First-principles data

r2SCAN gives the F_C–Ti_Si complex in 4H-SiC (ground-state structure at each charge state q) (remark: not checked against measurements) a relaxation volume in charge state 0 of 9.9 Å3, a formation energy sensitivity to equibiaxial tensile strain in the (001) plane for the defect with charge 0, ∂E_form/∂ε of -21 meV/%, a strain derivative of the defect formation energy for uniaxial stress along [100] (tensile strain positive), charge state 0, minimum over defect orientations of -24 meV/% and a maximum ∂E_form/∂ε over orientations, uniaxial tension along [100] with lateral relaxation, charge state 0 of -1 meV/%.

HSE06 gives the Sr_Hf–Ta_Hf complex in ferroelectric orthorhombic HfO2 (ground-state structure at each charge state q) (remark: not checked against measurements) a relaxation volume in charge state -1 with the Fermi level at the valence band maximum of 11.0 Å3, a relaxation volume at charge -1, Fermi level at the bottom of the conduction band of 9.6 Å3, a rate of change of the formation energy with equibiaxial tensile strain in (001), charge -1, Fermi level at the top of the valence band of -199 meV/% and a strain sensitivity of the charged-state formation energy at the VBM, q = -1, uniaxial tensile stress along [100], signed per unit tensile strain of -45 meV/%.

HSE06 predicts that the N_O–Sn_Ga complex in beta-Ga2O3 (ground-state structure at each charge state q) (remark: the pair may not be bound; not checked against measurements) has a relaxation volume in charge state +2 with the Fermi level at the valence band maximum of 9.9 Å3, a relaxation volume at charge +2, Fermi level at the bottom of the conduction band of 24.7 Å3, a rate of change of the formation energy with equibiaxial tensile strain in (001), charge +2, Fermi level at the top of the valence band of -313 meV/% and a strain sensitivity of the charged-state formation energy at the VBM, q = +2, uniaxial tensile stress along [100], signed per unit tensile strain of -130 meV/%.

HSE06 gives the point defect Fe_i in theta-Al2O3 (most stable configuration on the diffusion path) (remark: a rival form or path lies close; not checked against measurements) a relaxation volume in charge state +3 with the Fermi level at the valence band maximum of 16.5 Å3 and a relaxation volume at charge +3, Fermi level at the bottom of the conduction band of 38.3 Å3.